Simulation summary

BN (F-43m), C on B's site next to a vacancy of B, charge +1, spin 3/2, about Cs symmetry, nucleus: N with 3 B at 1.53 Å, with the most spin by r²SCAN on HSE06 geometries (remark: in a test radical the isotropic part was over 25% off the all-electron value) -> a_iso(¹⁴N) 21.3 MHz, ¹⁴N dipolar HFCC A_dip (A∥ = A_iso + 2A_dip) 11.8 MHz
wurtzite AlN (P63mc), Zn on Al's site, charge 0, spin 1/2, about C3v symmetry, nucleus: N with 4 Al at 1.89 to 1.90 Å, 2.92 Å from the atom with the most spin, mean of 3 alike by r²SCAN on HSE06 geometries (remark: in a test radical the isotropic part was over 25% off the all-electron value) -> a_iso(¹⁴N) 3.44 MHz, ¹⁴N dipolar HFCC A_dip (A∥ = A_iso + 2A_dip) 2.57 MHz
wurtzite GaN, Zn_{Ga}-Sc_{Ga} pair, charge 0, spin 1/2, about Cs symmetry, nucleus: N with 3 Ga at 1.95 Å and 1 Zn at 2.22 Å, with the most spin by DD-PBE0 on HSE06 geometries -> a_iso(¹⁴N) 19.0 MHz, ¹⁴N dipolar HFCC A_dip (A∥ = A_iso + 2A_dip) 24.8 MHz, C_Q(¹⁴N) 3.32 MHz, Voronoi spin population of the atom 0.512 electrons
beta-Si3N4, Si_{N}-C_{N} pair, charge -1, spin 1/2, on the N site with 3 Si at a mean 1.73 Å and the N site with 3 Si at a mean 1.73 Å, about C1 symmetry, nucleus: N with 3 Si at 1.71 to 1.75 Å, 1.75 Å from the atom with the most spin by r²SCAN on HSE06 geometries (remark: this charge is never the stable one; in a test radical the isotropic part was over 25% off the all-electron value) -> a_iso(¹⁴N) 45.9 MHz, ¹⁴N dipolar HFCC A_dip (A∥ = A_iso + 2A_dip) 2.05 MHz